1. α-cristobalite SiO2(101) with 4.9 Q³ silanols/nm², C atom (in C7H15N2, which has no bond to the surface; bonded to 3 H and N; one of 2 alike) of reacted N,N'-dimethyl-2,4-pentanediimine (enamine) (turned into C7H15N2 (with H from the slab, with no bond to the surface)), adsorbed at a surface density of 0.61 × 10¹⁴ per cm²: HSE06 ΔSCF on r2SCAN+rVV10 geometries (remark: its lab check passed, but had no case like this; other products may be lower) core-level C 1s binding energy (from the vacuum level of the adsorbate-free surface, calibrated to one measured line) 291.78 eV